Simulation summary

| Compound | Symmetry | Functional | Volume [Å³/atom] |
|---|---|---|---|
| Ag2ZnGeS4 | I-42m | PBEsol | 20.9 |